First-principles data

* Pb2Pd3S2 [#59]: DFT (r2SCAN) modulus of rigidity (G) 18 GPa, Young's modulus E 50 GPa
* Ta3ZnCu4O12 [#146]: r2SCAN+U modulus of rigidity (G) 84 GPa, Young's modulus E 218 GPa
* Bi2Sr4O [#139]: DFT (r2SCAN) modulus of rigidity (G) 29 GPa, Young's modulus E 70 GPa
* MgCoGe [P4/nmm]: DFT (PBEsol) modulus of rigidity (G) 50 GPa, Young's modulus E 129 GPa
* FeW4B4 [#12]: DFT (PBEsol) modulus of rigidity (G) 206 GPa, Young's modulus E 520 GPa
* AlNiGe [#216]: DFT (r2SCAN) modulus of rigidity (G) 57 GPa, Young's modulus E 151 GPa
* RuSiSe [#31]: r2SCAN+rVV10 modulus of rigidity (G) 107 GPa, Young's modulus E 262 GPa
* ZnPt3O6 [Cmmm]: DFT (r2SCAN) modulus of rigidity (G) 68 GPa, Young's modulus E 186 GPa